With rev-vdW-DF2, we obtain for 1,2,4-triazole adsorbed on Ru(0001), with a quarter layer of O in hcp hollows (2×2) (coverage 0.99 per nm², intact) a shortest bond length between an N atom of the adsorbate and an Ru atom of the surface of 2.15 Å.